First-principles data

When rhombohedral ScInGa2O6 (scandium indium gallium oxide) in R3 (fixed ScInAl2O6 cell) is calculated with r2SCAN meta-GGA, the calculated minimum direct band gap is 4.284 eV.
We ran r2SCAN+rVV10 on a free-standing 2D crystal of Hf2N2FBr (remark: doubtful) and found that its CBM depth below vacuum is 3.92 eV.
When Al2BP3 in C2221 (C2221 order) is calculated with PET-OMAD-S (machine-learned potential), the energy relative to the I-4m2 ordering is -76.18 meV/atom.
We ran DFT (PBE) on tetragonal La2FeAlO6 (lanthanum iron aluminum oxide) in P4/mmm (P = 4.5 GPa) and found that its cell volume per atom is 11.0 Å3/atom.
We ran DFT (PBEsol) on C15 ZrMn2 and found that its net magnetic moment μ is 0.46 μ_B/atom.
We ran DFT (PBE) on tetragonal NaLaZr2O6 (sodium lanthanum zirconium oxide) in P4/mmm (remark: doubtful) and found that its hole eff. mass (directional harmonic avg.) is 1.711 m_e.
We ran HSEsol on orthorhombic Pb2ScTaS6 (lead scandium tantalum sulfide) in Pmma and found that its calculated energy band gap is 0.99 eV.
When unstrained GaN (zincblende, F-43m) is measured, the band gap is 3.3 eV (low temperature). When zinc-blende GaN in F-43m (+1.5% biaxial strain in the (001) plane) is calculated with HSE06@PBE, the calculated energy band gap is 2.56 eV.
When tetragonal intermetallic Fe5Co6Pt2Ni in P4mm is calculated with PET-OMat-S (machine-learned potential), the lowest optical phonon frequency at Γ (imaginary shown as negative) is 47.97 1/cm.
We ran PET-MAD-S 1.6 (machine-learned potential) on orthorhombic Ta5TiC6 (tantalum titanium carbide) in Cmmm (under uniaxial strain of -1.5% in the [100] direction) and found that its E(ε) − E(0) is 4.800 meV/atom and its σ (uniaxial, tension positive) is -9.626 GPa.
Experimentally, AlN (P63mc) has a band gap of 6.2 eV (wurtzite, 300 K, direct). When wurtzite AlN in P63mc is calculated with r2SCAN meta-GGA, the calculated energy band gap is 4.91 eV.
When hexagonal Nb5MoN6 (niobium molybdenum nitride) in P-6m2 is calculated with MACE-MPA-0 (machine-learned potential), the cell volume per atom is 10.8 Å3/atom.